DFT results

## CHC adsorbed on Ru(0001) precovered with 3.9 N per nm², 1.02 nm² cell
optB88-vdW//rev-vdW-DF2 results
remark: the same calculation in rev-vdW-DF2 missed its lab check on clean surfaces; the layer rearranges into a higher form than its reference, and a lower one may exist; the search may have missed a lower arrangement of the layer
formation energy (against CH4(g) and H2(g)): 2.75 eV
change in adsorption energy from the clean surface (positive if weaker): 0.78 eV

## IrI adsorbed on Ir(111)
rev-vdW-DF2 results
remark: this method missed its lab check
formation energy (against Ir(s), HI(g) and H2(g)): -0.34 eV

## substitutional chlorine impurity (Cl_O) in an amorphous oxide of In and Zn in the atomic ratio 5:1, O site, original bond lengths 1.90 Å (Zn), 2.09 Å (In), 2.22 Å (In), Fermi energy at the CBM, relative to ½Cl2 and ½O2
DFT-r2SCAN results
remark: a learned potential made the glass; not checked against measurements; one site in one model
formation energy (charge +1): 0.46 eV

## MoH(EtCp)2 adsorbed on Mo(110)
RPBE//rev-vdW-DF2 results
remark: the same calculation in rev-vdW-DF2 missed its lab check
formation energy (against Mo(s), CH4(g) and H2(g)): 14.56 eV